[MACE-MPA-0 (machine-learned potential)] Cd4Zn4S3Te5 (P3m1, No. 156): volume = 29.4 Å³ per atom
[GFN1-xTB (tight binding)] wurtzite AlP, at a pressure of 1 GPa: volume = 21.2 Å³ per atom
[DFT (r2SCAN)] Ta5NbC6 (C2/m, No. 12), under uniaxial strain of +1.6% in the [100] direction: volume = 11.3 Å³ per atom
[DFT-PBE] ordered PbS0.5Te0.5 (R-3m, No. 166): volume = 31.5 Å³ per atom